| formula | system | method | formation energy of the unrelaxed defect [eV] | change in total magnetic moment [Bohr magnetons] |
|---|---|---|---|---|
| tetragonal MnFeAs | neutral Mn vacancy defect, Mn-rich | r²SCAN | 0.37 | -4.1 |